First-principles data

Compound; Case; Functional; Remark; Result
N_O near the a-Al2O3/a-In3GaZn2O8 interface; 2.4 Å into the amorphous In3GaZn2O8 from interface 1; HISS; "one site in one model; a metastable level in HSE06; the glass itself may hold the carrier; includes a wider rearrangement of the stack; the same calculation in HSE06 missed its lab check"; "thermodynamic transition level ε(+4/+3) relative to the valence band maximum of amorphous In3GaZn2O8 2.62 eV; thermodynamic transition level ε(+2/+1) relative to the valence band maximum of amorphous In3GaZn2O8 2.67 eV"
Zn on Hf's site near the interface of amorphous HfO2 on amorphous In3GaZn2O8; 5.4 Å into the amorphous HfO2 from interface 1, at a site bonded to 6 O; HSE06; "one site in one model; a metastable level; involves a charge at which the stack's own anions bond to each other; this method missed its lab check"; "thermodynamic transition level ε(0/-1) relative to the valence band maximum of amorphous In3GaZn2O8 1.66 eV; conduction band minimum of amorphous In3GaZn2O8 minus the (0/-1) charge transition level 0.60 eV; thermodynamic transition level ε(0/-1) relative to the valence band maximum of amorphous HfO2 2.13 eV; conduction band minimum of amorphous HfO2 minus the (0/-1) charge transition level 3.42 eV"